When the reaction O-H* + HfCp(OMe)3 → O-Hf(C5H5)(OMe)2* + MeOH (HfCp(OMe)3 = (cyclopentadienyl)trimethoxohafnium) at a full inhibitor layer of (dimethylamino)trimethylsilane (bound by SiMe3(NMe2) + H* → SiC3H9* + C2H7N; 2.5 per nm²), less one molecule per cell, on amorphous HfO2 surface bearing 6.7 OH groups per nm² (1.19 nm² cell) is calculated with ωB97M-V//r2SCAN+rVV10 (remark: not checked against measurements; one patch of a glass that a learned potential made), the transition-state energy relative to the separated reactants is -0.77 eV, the surface reaction barrier starting from the adsorbed state is 1.00 eV, the transition-state destabilization by the inhibitor (positive if raised), inhibited minus uninhibited surface at their respective best sites is 1.28 eV and the overall reaction energy, separated reactants to separated products is -0.31 eV. We ran rev-vdW-DF2//r2SCAN+rVV10 on the reaction MoOCl3* + H2 → MoHOCl2* + HCl on TiN(111), with a full layer of O in the places of the next N, and H on one O in three, carrying the product of O-H* + MoOCl4 → O-MoOCl3* + HCl (0.93 nm² cell) (remark: not checked against measurements; the precursor's own reaction is doubtful; the reference surface relaxed to a lower form) and found that its transition-state energy relative to the separated reactants is 0.97 eV, its adsorbed-product state energy with respect to the isolated reactants is 0.45 eV, its overall reaction energy, separated reactants to separated products is 0.88 eV and its E_des of the gaseous product is 0.43 eV. We ran r2SCAN+rVV10 on the reaction C6H5S* + H2 → PhSH + H* at a full inhibitor layer of benzenethiol (bound by PhSH → C6H5S* + ½ H2; 5.4 per nm²) on clean (111) surface of copper (1.48 nm² cell) (remark: this method missed its lab check on layers' densities and losses; a higher saddle may lie on the way) and found that its transition-state energy relative to the separated reactants is 0.96 eV and its highest barrier measured from an on-path minimum is 0.64 eV. We ran rev-vdW-DF2//r2SCAN+rVV10 on the reaction HfCp(NMe2)3 → C11H22HfN3* + H* (by C-H scission; HfCp(NMe2)3 = (cyclopentadienyl)tris(dimethylamido)hafnium) at a full inhibitor layer of (dimethylamino)dimethyl(octyl)silane (bound by SiMe2(nOct)(NMe2) → SiC12H28N* + ½ H2; 1.9 per nm²), less one molecule per cell, on bare Ru(0001) (1.57 nm² cell) (remark: not checked against measurements; the reference layer relaxed to a lower form) and found that its transition-state energy relative to the separated reactants is -0.11 eV, its surface reaction barrier starting from the adsorbed state is 1.01 eV, its transition-state destabilization by the inhibitor (positive if raised), inhibited minus uninhibited surface at their respective best sites is 2.22 eV and its adsorbed-product state energy with respect to the isolated reactants is -0.78 eV.